Calculated properties

crystal & system & theory & remark & E_ad (negative values indicate attraction to the surface) [eV] \\
\hline
Co(CO)3(NO) on α-quartz SiO2(0001) with 9.7 geminal silanols per nm² & coverage 0.70 per nm², intact & ωB97M-V//r2SCAN+rVV10 & the same calculation in r2SCAN+rVV10 missed its lab check & -0.50 \\